DFT results

* B2 cesium iodide (110) surface, 6.4 Å film: r2SCAN valence band maximum below the vacuum level 5.24 eV [experiment: CsI (Pm-3m): ionisation energy 6.4 eV (photoemission threshold)]
* Al4SiO8 (C2/m), (001) surface, 7.4 Å film: PBE valence band maximum below the vacuum level 6.51 eV